Computed values

ordered Cs$_{2}$Ba$_{0.5}$Ca$_{0.5}$H$_{4}$ (Cmmm, no. 65), (100) face | DFT (r2SCAN) | surface energy 0.13 J/m²
Nb$_{2}$N$_{3}$ (Fddd, no. 70), (013) face | DFT (r2SCAN) | surface energy 1.01 J/m²
In3AlF6 (Immm), (013) surface | DFT (r2SCAN) (remark: perhaps lowered by a distortion) | surface energy 0.06 J/m²
W7Sb4Se14 (P-3), (0001) surface | r2SCAN+D4 | surface energy 0.11 J/m²
MoZn$_{12}$ (Im$\bar{3}$, no. 204), (110) face | DFT (r2SCAN) | surface energy 0.81 J/m²
In$_{18}$WN$_{20}$ (P2$_{1}$/m, no. 11), (310) face | DFT (r2SCAN) | surface energy 1.39 J/m²
Ba$_{6}$La$_{2}$Al$_{3}$IrO$_{15}$ (Cmc2$_{1}$, no. 36), (110) face | DFT (r2SCAN) | surface energy 0.99 J/m²
Ba$_{7}$Bi$_{2}$O$_{12}$ (R32, no. 155), (11$\bar{2}$0) face | r2SCAN+rVV10 | surface energy 0.86 J/m²
RbK2SeF (Pna21), (112) surface | DFT (r2SCAN) | surface energy 0.26 J/m²
SnGe$_{2}$ (P$\bar{3}$m1, no. 164), (01$\bar{1}$2) face | DFT (r2SCAN) | surface energy 0.92 J/m²
Ti$_{3}$Ta$_{5}$Ir$_{8}$Cu$_{3}$Si$_{8}$ (Amm2, no. 38), (102) face | DFT (r2SCAN) (remark: may be polar) | surface energy 2.01 J/m²
ullmannite-type IrSbSe (P213), (110) surface | r2SCAN+rVV10 | surface energy 1.80 J/m²
Ir6BeGa4Al (P4mm), (100) surface | DFT (r2SCAN) | surface energy 1.75 J/m²
CrGa4 (Im-3m), (111) surface, no spin | DFT (r2SCAN) | surface energy 1.66 J/m²
bismuth telluroiodide (BiTeI) (P3m1, no. 156), (10$\bar{1}$3) face | r2SCAN+D4 | surface energy 0.29 J/m²
ZnBeS$_{2}$ (Pna2$_{1}$, no. 33), (010) face | DFT (r2SCAN) | surface energy 0.55 J/m²